Calculated properties

Task: estimate the GGA-PBE result for Al4Sb3As in No. 156.
Answer: bulk elastic modulus 52 GPa

Q: What does SevenNet-0 (machine-learned potential) give for Ag5AuSn2 in No. 38?
A: The bulk elastic modulus is 74 GPa.

Q: What does PET-MAD-S 1.6 (machine-learned potential) give for RuCuAl in No. 216?
A: The bulk elastic modulus is 153 GPa.

Task: estimate the SevenNet-l3i5 (machine-learned potential) result for LiCuCl2 in No. 123.
Answer: bulk elastic modulus 44 GPa